amorphous In-Zn oxide (In:Zn = 1:3), Zn atom (bonded to 4 O; 2.40 Å from the defect) at interstitial H (charge -1; as H on metal; nearest metals In at 2.0 Å, In at 2.1 Å, Zn at 2.4 Å, Zn at 2.6 Å and Zn at 2.7 Å) by r2SCAN meta-GGA (remark: such values missed their lab check; a learned potential made the glass; usually not the lowest form at this charge) -> nuclear quadrupole coupling constant C_Q of ⁶⁷Zn -25.3 MHz, EFG asymmetry parameter η 0.88
amorphous In-Ga-Zn oxide (In:Ga:Zn = 4:1:1), Zn atom (bonded to 4 O; 3.62 Å from the defect) at an O vacancy (charge 0; the missing O was bonded to 2 In and 2 Ga; nearest metals Ga at 1.5 Å, Ga at 1.7 Å, In at 2.3 Å, In at 2.4 Å and Ga at 3.4 Å) by HSE06 on r2SCAN geometries (remark: such values missed their lab check; a learned potential made the glass; the structure isn't a minimum in HSE06; the sign means little, as η is near 1) -> nuclear quadrupole coupling constant C_Q of ⁶⁷Zn -25.3 MHz
amorphous gallium zinc oxide with an atomic Ga:Zn ratio of 1:5, Zn atom (bonded to 3 O; to 4 O without the defect; 2.54 Å from the defect) at an O vacancy (charge +2; the missing O was bonded to 4 Zn; nearest metals Zn at 2.4 Å, Zn at 2.5 Å, Zn at 2.5 Å, Zn at 2.7 Å and Zn at 3.6 Å) by r2SCAN meta-GGA (remark: such values missed their lab check; a learned potential made the glass) -> nuclear quadrupole coupling constant C_Q of ⁶⁷Zn 56.4 MHz, EFG asymmetry parameter η 0.29
amorphous In-Ga-Zn oxide (In:Ga:Zn = 2:1:2), Zn atom (bonded to 4 O; 3.95 Å from the defect) at interstitial H (charge -1; as H on metal; nearest metals In at 1.9 Å, In at 2.0 Å, Zn at 3.1 Å, Zn at 3.3 Å and Zn at 3.5 Å) by LAK on r2SCAN geometries (remark: such values missed their lab check; a learned potential made the glass; usually not the lowest form at this charge; includes a lasting rearrangement of the glass; the sign means little, as η is near 1) -> nuclear quadrupole coupling constant C_Q of ⁶⁷Zn 17.1 MHz
amorphous multicomponent oxide with In, Ga and Zn cations in a mole ratio of 1:3:2, Zn atom (bonded to 4 O; 3.71 Å from the defect) at interstitial H (charge -1; as a hydroxyl; nearest metals Ga at 2.4 Å, Ga at 2.5 Å, Zn at 2.6 Å, Zn at 2.7 Å and In at 2.8 Å) by r2SCAN meta-GGA (remark: such values missed their lab check; a learned potential made the glass; metals trap two of the electrons, and in HSE06 such forms are almost never as stable as charge +1) -> nuclear quadrupole coupling constant C_Q of ⁶⁷Zn -16.0 MHz, EFG asymmetry parameter η 0.53
amorphous multicomponent oxide with In, Ga and Zn cations in a mole ratio of 1:2:1, Zn atom (bonded to 4 O; 3.77 Å from the defect) at interstitial H (charge +1; as a hydroxyl; nearest metals Ga at 2.5 Å, Ga at 2.5 Å, In at 2.6 Å, Ga at 2.9 Å and Ga at 3.3 Å) by LAK on r2SCAN geometries (remark: such values missed their lab check; a learned potential made the glass) -> nuclear quadrupole coupling constant C_Q of ⁶⁷Zn -18.8 MHz
amorphous multicomponent oxide with In, Ga and Zn cations in a mole ratio of 1:1:2, Zn atom (bonded to 4 O; 2.48 Å from the defect) at interstitial H (charge -1; as a hydroxyl; nearest metals Zn at 2.4 Å, Zn at 2.4 Å, Zn at 2.5 Å, Ga at 2.8 Å and In at 3.0 Å) by LAK on r2SCAN geometries (remark: such values missed their lab check; a learned potential made the glass; it may ionize in a larger cell; metals trap two of the electrons, and in HSE06 such forms are almost never as stable as charge +1) -> nuclear quadrupole coupling constant C_Q of ⁶⁷Zn 9.1 MHz
low-density amorphous InGaZnO4 (5.53 g/cm³), Zn atom (bonded to 4 O; 3.42 Å from the defect) at an O vacancy (charge 0; the missing O was bonded to 2 In and 1 Zn; nearest metals In at 1.6 Å, In at 1.9 Å, Zn at 3.4 Å, Zn at 3.4 Å and Zn at 3.5 Å) by HSE06 on r2SCAN geometries (remark: such values missed their lab check; a learned potential made the glass) -> nuclear quadrupole coupling constant C_Q of ⁶⁷Zn 29.8 MHz
amorphous multicomponent oxide with In, Ga and Zn cations in a mole ratio of 1:3:6, Zn atom (bonded to 4 O; 3.57 Å from the defect) at an O vacancy holding one H (charge +1; as H on metal; the missing O was bonded to 1 In, 1 Ga and 2 Zn; nearest metals Ga at 1.9 Å, Zn at 2.0 Å, Zn at 2.4 Å, In at 2.8 Å and Zn at 3.6 Å) by HSE06 on r2SCAN geometries (remark: such values missed their lab check; a learned potential made the glass) -> nuclear quadrupole coupling constant C_Q of ⁶⁷Zn 18.1 MHz
amorphous indium zinc oxide with an atomic In:Zn ratio of 1:5, Zn atom (bonded to 5 O; to 4 O without the defect; 3.60 Å from the defect) at an O vacancy holding one H (charge -1; as H on metal; the missing O was bonded to 4 Zn; nearest metals Zn at 1.8 Å, Zn at 1.9 Å, Zn at 2.2 Å, Zn at 2.8 Å and Zn at 3.4 Å) by LAK on r2SCAN geometries (remark: such values missed their lab check; a learned potential made the glass; it may ionize in a larger cell; metals trap two of the electrons, and in HSE06 such forms are almost never as stable as charge +1) -> nuclear quadrupole coupling constant C_Q of ⁶⁷Zn 21.1 MHz
amorphous In-Ga-Zn oxide (In:Ga:Zn = 2:1:1), Zn atom (bonded to 4 O at 1.86 to 2.09 Å), defect-free, quenched sample 6 by r2SCAN meta-GGA (remark: such values missed their lab check; a learned potential made the glass) -> nuclear quadrupole coupling constant C_Q of ⁶⁷Zn -36.8 MHz, EFG asymmetry parameter η 0.13
amorphous multicomponent oxide with In, Ga and Zn cations in a mole ratio of 5:1:6, Zn atom (bonded to 4 O; 3.53 Å from the defect) at an O vacancy holding two H (charge +2; as one H on metal and a hydroxyl; the missing O was bonded to 2 In and 1 Ga; nearest metals Ga at 1.7 Å, In at 2.1 Å, Zn at 3.2 Å, In at 3.3 Å and Zn at 3.4 Å) by r2SCAN meta-GGA (remark: such values missed their lab check; a learned potential made the glass) -> nuclear quadrupole coupling constant C_Q of ⁶⁷Zn 18.8 MHz, EFG asymmetry parameter η 0.37
amorphous gallium zinc oxide with an atomic Ga:Zn ratio of 5:1, Zn atom (bonded to 5 O at 1.96 to 2.26 Å), defect-free, melt-quenched sample 1 by r2SCAN meta-GGA (remark: such values missed their lab check; a learned potential made the glass) -> nuclear quadrupole coupling constant C_Q of ⁶⁷Zn 15.7 MHz, EFG asymmetry parameter η 0.32
amorphous multicomponent oxide with In, Ga and Zn cations in a mole ratio of 1:1:4, Zn atom (bonded to 4 O; 2.99 Å from the defect) at an O vacancy (charge 0; the missing O was bonded to 2 In and 2 Zn; nearest metals In at 1.8 Å, In at 2.2 Å, Zn at 2.4 Å, Zn at 3.0 Å and Zn at 3.4 Å) by r2SCAN meta-GGA (remark: such values missed their lab check; a learned potential made the glass; it may ionize in a larger cell) -> nuclear quadrupole coupling constant C_Q of ⁶⁷Zn -22.8 MHz, EFG asymmetry parameter η 0.67
amorphous multicomponent oxide with In, Ga and Zn cations in a mole ratio of 2:2:1, Zn atom (bonded to 4 O at 1.92 to 2.06 Å), defect-free, melt-quenched sample 7 by LAK on r2SCAN geometries (remark: such values missed their lab check; a learned potential made the glass) -> nuclear quadrupole coupling constant C_Q of ⁶⁷Zn 16.2 MHz
amorphous multicomponent oxide with In, Ga and Zn cations in a mole ratio of 2:1:3, Zn atom (bonded to 4 O at 1.90 to 2.04 Å), defect-free, melt-quenched sample 2 by r2SCAN meta-GGA (remark: such values missed their lab check; a learned potential made the glass) -> nuclear quadrupole coupling constant C_Q of ⁶⁷Zn -18.2 MHz, EFG asymmetry parameter η 0.63
amorphous gallium zinc oxide with an atomic Ga:Zn ratio of 2:1, Zn atom (bonded to 4 O at 1.94 to 2.01 Å), defect-free, melt-quenched sample 2 by r2SCAN with semicore states (remark: such values missed their lab check; a learned potential made the glass) -> nuclear quadrupole coupling constant C_Q of ⁶⁷Zn 19.2 MHz
amorphous indium zinc oxide with an atomic In:Zn ratio of 1:2, Zn atom (bonded to 4 O; 3.28 Å from the defect) at an O vacancy (charge +2; the missing O was bonded to 1 In and 3 Zn; nearest metals In at 2.3 Å, Zn at 2.4 Å, Zn at 2.5 Å, Zn at 2.7 Å and Zn at 3.3 Å) by LAK on r2SCAN geometries (remark: such values missed their lab check; a learned potential made the glass) -> nuclear quadrupole coupling constant C_Q of ⁶⁷Zn 9.6 MHz
amorphous indium zinc oxide with an atomic In:Zn ratio of 1:1, Zn atom (bonded to 4 O; 3.89 Å from the defect) at interstitial H (charge -1; as a hydroxyl; nearest metals In at 2.6 Å, In at 2.7 Å, In at 2.7 Å, Zn at 2.9 Å and Zn at 3.1 Å) by r2SCAN meta-GGA (remark: such values missed their lab check; a learned potential made the glass; metals trap two of the electrons, and in HSE06 such forms are almost never as stable as charge +1; includes a lasting rearrangement of the glass) -> nuclear quadrupole coupling constant C_Q of ⁶⁷Zn 37.5 MHz, EFG asymmetry parameter η 0.26
amorphous In-Ga-Zn oxide (In:Ga:Zn = 3:1:2), Zn atom (bonded to 5 O at 1.90 to 2.43 Å), defect-free, quenched sample 3 by HSE06 on r2SCAN geometries (remark: such values missed their lab check; a learned potential made the glass) -> nuclear quadrupole coupling constant C_Q of ⁶⁷Zn -18.4 MHz
amorphous multicomponent oxide with In, Ga and Zn cations in a mole ratio of 4:2:3, Zn atom (bonded to 4 O; 3.49 Å from the defect) at interstitial H (charge +1; as a hydroxyl; nearest metals Zn at 2.5 Å, Zn at 2.5 Å, In at 2.5 Å, Ga at 2.8 Å and Ga at 2.8 Å) by LAK on r2SCAN geometries (remark: such values missed their lab check; a learned potential made the glass) -> nuclear quadrupole coupling constant C_Q of ⁶⁷Zn 23.5 MHz
amorphous In-Ga-Zn oxide (In:Ga:Zn = 5:1:3), Zn atom (bonded to 4 O and 1 H; to 5 O without the defect; 1.90 Å from the defect) at an O vacancy holding one H (charge -1; as H on metal; the missing O was bonded to 3 In and 1 Zn; nearest metals In at 1.7 Å, Zn at 2.1 Å, In at 2.5 Å, In at 2.6 Å and In at 3.4 Å) by HSE06 on r2SCAN geometries (remark: such values missed their lab check; a learned potential made the glass; it may ionize in a larger cell; metals trap two of the electrons, and in HSE06 such forms are almost never as stable as charge +1) -> nuclear quadrupole coupling constant C_Q of ⁶⁷Zn -23.7 MHz
amorphous gallium zinc oxide with an atomic Ga:Zn ratio of 1:1, Zn atom (bonded to 5 O; 3.31 Å from the defect) at an O vacancy holding two H (charge 0; as two H on metals; the missing O was bonded to 2 Ga and 2 Zn; nearest metals Ga at 1.9 Å, Zn at 2.3 Å, Zn at 2.7 Å, Zn at 3.0 Å and Ga at 3.0 Å) by LAK on r2SCAN geometries (remark: such values missed their lab check; a learned potential made the glass) -> nuclear quadrupole coupling constant C_Q of ⁶⁷Zn -13.8 MHz
amorphous multicomponent oxide with In, Ga and Zn cations in a mole ratio of 1:4:1, Zn atom (bonded to 4 O; 2.73 Å from the defect) at an O vacancy holding one H (charge +1; as H on metal; the missing O was bonded to 3 Ga; nearest metals Ga at 1.8 Å, Ga at 2.3 Å, Ga at 2.8 Å, Ga at 3.0 Å and Ga at 3.1 Å) by r2SCAN meta-GGA (remark: such values missed their lab check; a learned potential made the glass) -> nuclear quadrupole coupling constant C_Q of ⁶⁷Zn 17.2 MHz, EFG asymmetry parameter η 0.73